A C atom (in C4H9AlO; bonded to 3 H and C; one of 2 alike) of the adsorbed product of the step O-AlMe(OiPr)* + H → O-AlMe(OCMe2)* + H2 (earlier: AlMe2(OiPr) monomer binds at O-H and loses Me as CH4) on α-cristobalite SiO2(101) with 4.9 single silanols per nm² (coverage 0.61 per nm²) was studied in r2SCAN+rVV10 (remark: the product may have lower forms), where its shortest bond length C-H equals 1.09 Å, its longest bond length C-H equals 1.10 Å, its bond length C-C equals 1.49 Å and its height above the adsorbate-free surface's top heavy atom equals 1.4 Å. Within r2SCAN+rVV10, a C atom (in C6H18N3Si; bonded to 3 H and N; C-N 1.48 Å; one of 5 alike) of reacted SiH(NMe2)3 (split into C6H18N3Si (on Ru) and H (on Ru)) on bare Ru(0001) (coverage 0.99 per nm²) (remark: other products may be lower) is found to have a shortest bond length C-H of 1.09 Å, a longest bond length C-H of 1.10 Å and a height above the adsorbate-free surface's top heavy atom of 2.8 Å. Within r2SCAN+rVV10, a C atom (bonded to 2 H and 2 C; one of 2 alike) of intact adsorbed Ru(EtCp)2 on bare monoclinic HfO2(-111) (coverage 0.76 per nm²) is found to have a shortest bond length C-H of 1.09 Å, a longest bond length C-H of 1.10 Å, a shortest bond length C-C of 1.50 Å, a longest bond length C-C of 1.52 Å and a height above the adsorbate-free surface's top heavy atom of 3.6 Å. A C atom (bonded to 2 H and C, and to Si of the surface; one of 2 alike) of intact adsorbed C2H4 on bare CoSi2(111), ending in a Si-Co-Si trilayer (coverage 0.91 per nm²) was studied in r2SCAN+rVV10, where its shortest bond length C-H equals 1.09 Å, its longest bond length C-H equals 1.10 Å, its bond length C-C equals 1.55 Å, its bond length C-Si (to the surface) equals 1.94 Å and its height above the adsorbate-free surface's top heavy atom equals 1.6 Å. Within r2SCAN+rVV10, a C atom (bonded to 3 H and N; one of 3 alike) of intact adsorbed NMe3 on clean RuAl(110) slab (surface coverage 1.00 nm⁻²) is found to have a shortest bond length C-H of 1.09 Å, a longest bond length C-H of 1.10 Å, a bond length C-N of 1.48 Å and a height above the adsorbate-free surface's top heavy atom of 3.1 Å. Within r2SCAN+rVV10, a C atom (in CH3; bonded to 3 H, and to Al of the surface; one of 2 alike) of reacted InMe3 (split into CH3In (on O) and 2 × CH3 (on Al)) on clean α-Al2O3(0001) (surface coverage 0.73 nm⁻²) (remark: other products may be lower) is found to have a shortest bond length C-H of 1.09 Å, a longest bond length C-H of 1.10 Å, a bond length C-Al (to the surface) of 1.98 Å and a height above the adsorbate-free surface's top heavy atom of 2.5 Å. Within r2SCAN+rVV10, a C atom (in C3H9Si; bonded to 3 H and Si; one of 3 alike) of the adsorbed product of the step SiMe3(NMe2) → SiMe3* + NMe2* on clean TiN(100) slab (surface coverage 0.86 nm⁻²) (remark: the product may have lower forms) is found to have a shortest bond length C-H of 1.09 Å, a longest bond length C-H of 1.10 Å, a bond length C-Si of 1.88 Å and a height above the adsorbate-free surface's top heavy atom of 2.9 Å. A C atom (bonded to 2 H, O and C; one of 3 alike) of gaseous triethoxoaluminium (Al(OEt)3) (isolated molecule) was studied in r2SCAN+rVV10, where its shortest bond length C-H equals 1.09 Å, its longest bond length C-H equals 1.10 Å, its bond length C-O equals 1.41 Å and its bond length C-C equals 1.52 Å.